First-principles data

Compound & System & Theory & Remark & C_Q (e²qQ/h) of ⁷¹Ga [MHz] \\
\hline
InGaZnO4 quenched into the amorphous state at 3 K ps⁻¹ & Ga atom (bonded to 5 O; 3.71 Å from the defect) at an O vacancy (charge +2; the missing O was bonded to 2 Ga and 1 Zn; nearest metals Ga at 1.9 Å, Ga at 2.0 Å, Zn at 2.7 Å, Zn at 2.8 Å and Zn at 3.2 Å) & LAK on r²SCAN geometries & such values missed their lab check; a learned potential made the glass; the sign means little, as η is near 1 & 15.7 \\